Simulation summary

crystal  symmetry  system  method  remark  defect formation energy [eV]
Sc4H11F  Cm, monoclinic  neutral Vac_H defect (site 7 of 11), 32-site supercell, all Δμ = 0 relative to the elemental phases  DFT-LDA  doubtful: it includes the strain energy of another functional's geometry  0.50
Hf3Sn2Se5Te5  P1  neutral Se interstitial, 30-atom cell, from the pure elements  SevenNet-0 (machine-learned potential)  doubtful: it includes the strain energy of another functional's geometry  0.49